Calculations on monoclinic TaNb₂N₃ (space group #11) with DFT (PBEsol) yield an electronic density of states near the Fermi level (within about 0.4 eV) of 0.206 states/eV per atom.